Simulation summary

We ran r2SCAN+rVV10 on the clean Pd(111) surface after uptake of 5.1 O atoms/nm² (0.79 nm^2 surface supercell) (remark: a rebuilt layer, which a real surface needn't reach; from a provisional projection; its electronic state is in doubt; r2SCAN+rVV10's magnetism here may be an artefact) and found that its mean ICOHP of the intact back bonds to Pd before the modification (surface Pd bonded to 1 O of the added atoms) is -0.91 eV and its mean ICOHP of the intact back bonds to Pd after the modification (surface Pd bonded to 1 O of the added atoms) is -0.85 eV.